DFT results

hexagonal Ca<sub>2</sub>Rh<sub>3</sub>In (space group P6<sub>3</sub>/mmc), spin-orbit: if heavy by anisotropic Eliashberg theory in r2SCAN => superconducting temperature by anisotropic Eliashberg theory in r2SCAN, with any correction for spin-orbit coupling 0.2 K